Simulation summary

We ran r²SCAN+rVV10 on the reaction Hf(OiPr)4 → Hf(OiPr)3* + OiPr* (Hf(OiPr)4 = tetraisopropoxohafnium) at a full inhibitor layer of butanethiol (bound by BuSH → C4H9S* + ½ H2; 6.1 per nm²), less one molecule per cell, on pristine W(110) (1.48 nm² cell) (remark: not checked against measurements; from a constrained structure, not a true saddle; the reference layer relaxed to a lower form) and found that its energy of the transition state with respect to the separated reactants is 5.13 eV, its surface reaction barrier starting from the adsorbed state is 5.88 eV and its transition-state destabilization by the inhibitor (positive if raised), inhibited minus uninhibited surface at their respective best sites is 8.61 eV.
We ran optB88-vdW//r²SCAN+rVV10 on the reaction Mo(CO)6 → Mo(CO)5* + CO* at a full inhibitor layer of N,N-dimethylaniline (bound by PhNMe2 → C8H10N* + ½ H2; 2.0 per nm²) on pristine Mo(110) (1.54 nm² cell) (remark: not checked against measurements; other bonds change too) and found that its energy change of reaction from isolated reactants to adsorbed products is -1.97 eV.
We ran transition-state theory on HSE06-D3(BJ)//r²SCAN+rVV10 on the reaction HfCl4 → HfCl4 (which only trades Cl with the surface, and is left with no bond to it) on Cl/NH-terminated β-Si$_{3}$N$_{4}$(0001) (6.0 Cl nm⁻², 6.0 NH nm⁻²) (1.50 nm² cell, gas at 10 Pa) (remark: r2SCAN+rVV10 missed its lab check on sticking probabilities; a product has no bond to the surface, and might desorb) and found that its log10 of the reverse rate constant in s⁻¹ at 250 °C is -4.4.
We ran r²SCAN+rVV10 on the reaction Si-H* + MoOCl4 → Si-Cl* + MoHOCl3 on Si(100)-2×1 fully covered by H–Si–Si–NH$_{2}$ dimers with the same orientation along the row (1.18 nm² cell) (remark: this method missed its lab check on barriers; an electron probably moves on adsorption) and found that its surface reaction barrier starting from the adsorbed state is 0.95 eV.
When the reaction O-H* + Hf(NMe2)4 → O-Hf(NMe2)3* + HNMe2 (Hf(NMe2)4 = tetrakis(dimethylamido)hafnium) at a full inhibitor layer of (3-aminopropyl)triethoxysilane (bound by APTES + H* → SiC7H18NO2* + C2H6O; 1.7 per nm²) on amorphous HfO$_{2}$ with 6.7 OH per 100 Å² of surface (1.19 nm² cell, gas at 10 Pa) is calculated with transition-state theory on HSE06-D3(BJ)//r²SCAN+rVV10 (remark: not checked against measurements; from a constrained structure, not a true saddle; one patch of a glass that a learned potential made; the true top may be higher; with estimated vibrations), the log k (base 10, k in s⁻¹) for the surface reaction from the adsorbed state at 250 °C is -7.5.
We ran transition-state theory on optB88-vdW//r²SCAN+rVV10 on the reaction Ru(EtCp)2 → C14H17Ru* + H* (by C-H scission, on the surface's metal atoms; Ru(EtCp)2 = bis(ethylcyclopentadienyl)ruthenium) at a full inhibitor layer of phenylphosphonic acid (bound by PhPO3H2 → PC6H6O3* + ½ H2; 4.5 per nm²) on bare TiN(100) slab (1.78 nm² cell, gas at 10 Pa) (remark: not checked against measurements; from a constrained structure, not a true saddle; its electronic state is in doubt; the final products' energy is unknown; with estimated vibrations) and found that its log10 of the net rate per site in s⁻¹ at 150 °C, ignoring competing reactions is -33.0, its log10 of the net rate per site in s⁻¹ at 250 °C, ignoring competing reactions is -26.9 and its log10 of the net rate per site in s⁻¹ at 350 °C, ignoring competing reactions is -22.7.
When the initial uptake of tetrakis(dimethylamido)hafnium with no inhibitor on clean Ta(110) compared with amorphous HfO$_{2}$ with an OH density of 6.7 nm⁻² (precursor at 10 Pa) is calculated with transition-state theory on r²SCAN+rVV10 (no better than guessing on published processes) (remark: this method missed its lab check on sticking probabilities; first steps on ideal surfaces, not a film's selectivity; one patch of a glass that a learned potential made; this approach missed its lab check on selectivity; uptake on Ta(110) may be too high), the decadic logarithm of the uptake rate ratio r(Ta(110))/r(HfO$_{2}$) at 150 °C is 0.0, the decadic logarithm of the uptake rate ratio r(Ta(110))/r(HfO$_{2}$) at 250 °C is 0.0 and the decadic logarithm of the uptake rate ratio r(Ta(110))/r(HfO$_{2}$) at 350 °C is 0.0.
We ran transition-state theory on optB88-vdW//r²SCAN+rVV10 on H2 adsorbed on AlN(0001), with NH2 on three in four of the top Al atoms and NH3 on the rest, carrying the product of Mo(cht)(CO)3 → Mo(cht)(CO)2* + CO (1.00 nm² cell, gas at 10 Pa) (remark: not checked against measurements; the polar slab has an unscreened field) and found that its log10(θ) at adsorption-desorption equilibrium for the intact molecule, 250 °C, reactions ignored is -6.8.
When the reaction MoF6 → MoF5* + F* on bare CoSi$_{2}$(111) slab with a Si-Co-Si top trilayer (1.10 nm² cell) is calculated with RPBE//r²SCAN+rVV10 (remark: not checked against measurements; a structure isn't fully relaxed; other bonds change too), the energy change of reaction from isolated reactants to adsorbed products is -1.17 eV.
We ran transition-state theory on rev-vdW-DF2//r²SCAN+rVV10 on the reaction O-H* + Hf(NMe2)4 → O-Hf(NMe2)3* + HNMe2 (Hf(NMe2)4 = tetrakis(dimethylamido)hafnium) on hexagonal La$_{2}$O$_{3}$(0001) surface with a hydroxyl density of 10.0 OH/nm² (1.20 nm² cell, gas at 10 Pa) (remark: this method missed its lab check on sticking probabilities; a lower path may exist; other bonds change too; the slab has a lower form; the surface has many forms, and lower ones may exist) and found that its log10 of the reverse rate constant in s⁻¹ at 250 °C is 7.9 and its base-10 logarithm of the reactive sticking coefficient, 250 °C is -0.1.
We ran rev-vdW-DF2//r²SCAN+rVV10 on the reaction O-H* + MoOCl4 → O-MoOCl3* + HCl on amorphous InGaZnO$_{4}$ with 6.9 OH per 100 Å² of surface (1.16 nm² cell) (remark: r2SCAN+rVV10 missed its lab check on barriers; a higher saddle may lie on the way; an unconfirmed saddle; one patch of a glass that a learned potential made; the slab has a lower form) and found that its energy of the transition state with respect to the separated reactants is -0.54 eV.
When the reaction CCTBA → Co2(CO)5(C6H10)* + CO* (CCTBA = dicobalt hexacarbonyl tert-butylacetylene) at a full inhibitor layer of aniline (bound by aniline → C6H6N* + ½ H2; 5.4 per nm²) on pristine Cu(111) (1.48 nm² cell, gas at 10 Pa) is calculated with transition-state theory on r²SCAN+rVV10 (remark: not checked against measurements; a product has no bond to the surface, and might desorb; a structure isn't fully relaxed; a surface atom is drawn up, over an unknown barrier; from a constrained structure, not a true saddle; its electronic state is in doubt; with estimated vibrations), the log10 of the reverse rate constant in s⁻¹ at 250 °C is 12.3.
When the reaction O-[C3H9Si]* + Ru(EtCp)2 → O-Ru(EtCp)* + [C3H9Si]EtCp (Ru(EtCp)2 = bis(ethylcyclopentadienyl)ruthenium) at a full inhibitor layer of (dimethylamino)trimethylsilane (bound by SiMe3(NMe2) + H* → SiC3H9* + C2H7N; 2.3 per nm²) on rutile SnO$_{2}$(110) terminated by 4.7 terminal and 4.7 bridging OH groups per nm² (1.29 nm² cell, gas at 10 Pa) is calculated with transition-state theory on optB88-vdW//r²SCAN+rVV10 (remark: not checked against measurements; from a constrained structure, not a true saddle; sensitive to the slab's thickness; the final products' energy is unknown; with estimated vibrations), the log10 of the net rate per site in s⁻¹ at 150 °C, ignoring competing reactions is -58.6, the log10 of the net rate per site in s⁻¹ at 250 °C, ignoring competing reactions is -47.4 and the log10 of the net rate per site in s⁻¹ at 350 °C, ignoring competing reactions is -39.8.
When the reaction Mo(CO)2(NO)* + H2 → Mo(CO)(NO)(H2)* + CO on methylated amorphous SiO2 (a model of SiOCH), with 2.8 Si-CH3 and 1.4 OH per nm², carrying the product of O-H* + Mo(MeCp)(CO)2(NO) → O-Mo(CO)2(NO)* + MeCpH (1.45 nm² cell) is calculated with r²SCAN+rVV10 (remark: not checked against measurements; a lower path may exist; one patch of a glass that a learned potential made; the slab may have a lower form), the surface reaction barrier starting from the adsorbed state is 1.93 eV and the energy of the transition state with respect to the separated reactants is 1.88 eV.
We ran transition-state theory on rev-vdW-DF2//r²SCAN+rVV10 on MoCl5 adsorbed on a full inhibitor layer of ethanol (bound by EtOH → C2H5O* + H*; 5.1 per nm²), less one molecule per cell, on bare (001) face of TiSi$_{2}$ in the C54 structure (Strukturbericht notation) (1.57 nm² cell, gas at 10 Pa) (remark: not checked against measurements; the slab has a lower form; with estimated vibrations) and found that its log10(θ) at adsorption-desorption equilibrium for the intact molecule, 400 °C, reactions ignored is -0.4.
We ran transition-state theory on rev-vdW-DF2//r²SCAN+rVV10 on tricarbonyl(trimethylenemethane)ruthenium adsorbed on a full inhibitor layer of 1-hexene (bound by BuCHCH2 → C6H11* + ½ H2; 4.4 per nm²), less one molecule per cell, on pristine Ru(0001) (1.57 nm² cell, gas at 10 Pa) (remark: not checked against measurements; it binds more strongly between the inhibitors; rates may be too high at low temperature; with estimated vibrations) and found that its log10(θ) at adsorption-desorption equilibrium for the intact molecule, 250 °C, reactions ignored is -7.3.
When the reaction O-H* + Ru(tmm)(CO)3 → O-Ru(CO)3(tmm·H)* (Ru(tmm)(CO)3 = tricarbonyl(trimethylenemethane)ruthenium) at a full inhibitor layer of pyridine (bound by pyridine → C5H4N* + H*; 2.0 per nm²) on amorphous MoO$_{3}$ surface bearing 4.1 OH groups per square nanometer, a model of the native oxide on Mo metal (1.46 nm² cell) is calculated with r²SCAN+rVV10 (remark: not checked against measurements; a structure isn't fully relaxed; from a constrained structure, not a true saddle; one patch of a glass that a learned potential made), the energy of the transition state with respect to the separated reactants is 0.16 eV, the surface reaction barrier starting from the adsorbed state is 1.05 eV and the transition-state destabilization by the inhibitor (positive if raised), inhibited minus uninhibited surface at their respective best sites is 0.11 eV.
We ran HSE06-D3(BJ)//r²SCAN+rVV10 on RuO4 adsorbed on Si$_{0.5}$Ge$_{0.5}$(100) surface with each dimer's Si bearing OH and its Ge bearing H, on alternate sides of the dimer row (1.22 nm² cell) (remark: not checked against measurements; a lower, reacted state exists; an electron probably moves on adsorption; one random arrangement of the alloy) and found that its molecular adsorption energy, E(surface + molecule) − E(surface) − E(molecule) is -0.72 eV.
When the reaction O-H* + HfCl4 → O-HfCl3* + HCl at a full inhibitor layer of butylphosphonic acid (bound by BuPO3H2 + OH* → PC4H10O3* + H2O; 1.4 per nm²), less one molecule per cell, on amorphous WO$_{3}$ with an OH density of 4.1 nm⁻², as a model of native W oxide (1.46 nm² cell) is calculated with HSE06-D3(BJ)//r²SCAN+rVV10 (remark: not checked against measurements; one patch of a glass that a learned potential made), the energy of the transition state with respect to the separated reactants is -0.57 eV, the surface reaction barrier starting from the adsorbed state is 0.70 eV, the transition-state destabilization by the inhibitor (positive if raised), inhibited minus uninhibited surface at their respective best sites is 0.29 eV, the energy change of reaction from isolated reactants to adsorbed products is -0.97 eV and the ΔE$_{rxn}$ (separated reactants → separated products) is -0.95 eV.
When the reaction O-H* + WCl5 → O-WCl4* + HCl at a full inhibitor layer of acetylacetone (enol) (bound by Hacac + OH* → C5H7O2* + H2O; 3.6 per nm²), less one molecule per cell, on amorphous Al$_{2}$O$_{3}$ with 7.2 OH per 100 Å² of surface (1.11 nm² cell, gas at 10 Pa) is calculated with transition-state theory on optB88-vdW//r²SCAN+rVV10 (remark: not checked against measurements; a product has no bond to the surface, and might desorb; a surface atom is drawn up, over an unknown barrier; from a constrained structure, not a true saddle; one patch of a glass that a learned potential made; the slab has a lower form; the top may be a constrained point on the way into the layer; with estimated vibrations), the log10 of the reverse rate constant in s⁻¹ at 400 °C is 4.3.
When the reaction HfCl4 → HfCl3* + Cl* at a full inhibitor layer of pyridine (bound by pyridine → C5H4N* + ½ H2; 4.2 per nm²) on pristine Pt(111) (1.67 nm² cell, gas at 10 Pa) is calculated with transition-state theory on optB88-vdW//r²SCAN+rVV10 (remark: not checked against measurements; the inhibitors move aside, over an unknown barrier; the product can fall back, so it assumes a further step that takes 1 s; with estimated vibrations), the log10 of the net rate per site in s⁻¹ at 150 °C, ignoring competing reactions is -28.0, the log10 of the net rate per site in s⁻¹ at 250 °C, ignoring competing reactions is -25.0 and the log10 of the net rate per site in s⁻¹ at 350 °C, ignoring competing reactions is -22.9.
We ran transition-state theory on rev-vdW-DF2//r²SCAN+rVV10 on the reaction O-H* + MoCl5 → O-MoCl4* + HCl at a full inhibitor layer of trimethoxy(propyl)silane (bound by Si(nPr)(OMe)3 + H* → SiC5H13O2* + CH4O; 2.3 per nm²), less one molecule per cell, on hydroxylated monoclinic ZrO$_{2}$($\bar{1}$11) facet bearing 4.5 bridging OH groups per square nanometer (1.33 nm² cell, gas at 10 Pa) (remark: not checked against measurements; other bonds change too; with estimated vibrations) and found that its log10 of the net rate per site in s⁻¹ at 250 °C, ignoring competing reactions is 4.1, its log10 of the net rate per site in s⁻¹ at 400 °C, ignoring competing reactions is 4.1 and its log10 of the net rate per site in s⁻¹ at 550 °C, ignoring competing reactions is 4.0.
We ran rev-vdW-DF2//r²SCAN+rVV10 on the reaction [C6H6N]* + MoCl5 → Cl* + [C6H6N]MoCl4 at a full inhibitor layer of aniline (bound by aniline + OH* → C6H6N* + H2O; 3.8 per nm²) on Ru(0001) surface covered by disordered RuO$_{2}$ with 3.8 OH/nm² (Ru native-oxide model) (1.57 nm² cell) (remark: not checked against measurements; a structure isn't fully relaxed; from a constrained structure, not a true saddle; its electronic state is in doubt; one patch of a glass that a learned potential made) and found that its energy of the transition state with respect to the separated reactants is 0.31 eV.